layered hexagonal GaN alloyed with Mg and Zr (16.7% and 16.7% of the cation sublattice, respectively), flat layers imposed, clamped to the wurtzite phase's (0001) plane at 0% biaxial strain, one quasi-random Ga32Mg8Zr8N48 cell by r2SCAN+rVV10 → CN_eff(Ga) 3.2, mean bond distance of Ga to its bonded neighbours 1.873 Å, CN_eff(Mg) 3.5, mean bond distance of Mg to its bonded neighbours 1.996 Å, CN_eff(Zr) 4.0, mean bond distance of Zr to its bonded neighbours 2.047 Å
rock-salt GaN co-doped with 4.17 at.% Li and 8.33 at.% Si (cation basis), stress-free, one quasi-random Ga42Si4Li2N48 cell by r2SCAN+rVV10 → CN_eff(Ga) 5.8, mean bond distance of Ga to its bonded neighbours 2.094 Å, CN_eff(Li) 6.0, mean bond distance of Li to its bonded neighbours 2.201 Å, CN_eff(Si) 5.6, mean bond distance of Si to its bonded neighbours 1.924 Å
P42/nmc tetragonal Hf₀.₅Zr₀.₅O₂ containing 3.12% gallium and 3.12% phosphorus on the metal sites, stress-free, one quasi-random Hf15Zr15GaPO64 cell by r2SCAN+rVV10 → CN_eff(Ga) 4.7, mean bond distance of Ga to its bonded neighbours 1.952 Å, CN_eff(Hf) 6.4, mean bond distance of Hf to its bonded neighbours 2.125 Å, CN_eff(Zr) 6.6, mean bond distance of Zr to its bonded neighbours 2.142 Å
layered hexagonal GaN alloyed with Ca and Ti (8.33% and 8.33% of the cation sublattice, respectively), flat layers imposed, clamped to the wurtzite phase's (0001) plane at -2% biaxial strain, one quasi-random Ga40Ca4Ti4N48 cell by r2SCAN+rVV10 → CN_eff(Ga) 3.1, mean bond distance of Ga to its bonded neighbours 1.836 Å, CN_eff(Ca) 3.9, mean bond distance of Ca to its bonded neighbours 2.174 Å, CN_eff(Ti) 3.7, mean bond distance of Ti to its bonded neighbours 1.896 Å